First-principles data

Within AM05, yttrium monoaluminate (YAlO3) (space group Imma) (+1.5% uniaxial strain along [001]) is found to have a m_e* of 0.80 m_e.